{"formula": "BaPtGe2", "sg": "R-3m, #166", "xc": "DFT (PBEsol)", "formation energy [eV/atom]": -0.73}